Calculated properties

With r²SCAN+rVV10, we obtain for a single Zn adatom on monolayer h-BN a nearest-neighbor N distance at the saddle point of the minimum-barrier hop of 3.31 Å, an elevation above the unadsorbed surface's outermost atom at the activated state of the easiest hop of 3.24 Å, a Bader charge in the transition state (TS) of the easiest hop of 0.02 e and a magnitude of the adatom's Hirshfeld magnetic moment (spin only) at the easiest hop's transition state of 0.00 Bohr magnetons.

Calculations on a single Pb adatom on bare AlN(10-10) with r²SCAN+rVV10 yield a nearest-neighbor N distance at the saddle point of the minimum-barrier hop of 2.32 Å, an elevation above the unadsorbed surface's outermost atom at the activated state of the easiest hop of 1.99 Å, a Bader charge in the transition state (TS) of the easiest hop of 0.24 e and a magnitude of the adatom's Hirshfeld magnetic moment (spin only) at the easiest hop's transition state of 0.00 Bohr magnetons.

With rev-vdW-DF2, we obtain for a single Pb atom adsorbed on the pristine β-Mo2N(001) surface a nearest-neighbor N distance at the saddle point of the minimum-barrier hop of 2.54 Å, an elevation above the unadsorbed surface's outermost atom at the activated state of the easiest hop of 2.12 Å, a Bader charge in the transition state (TS) of the easiest hop of 0.16 e and a magnitude of the adatom's Hirshfeld magnetic moment (spin only) at the easiest hop's transition state of 0.00 Bohr magnetons.